Q: What does DFT-PBEsol give for the (110) surface of Ti4CoZn3 [P4/mmm] (10.7 Å film)?
A: The surface energy γ is 2.01 J/m^2.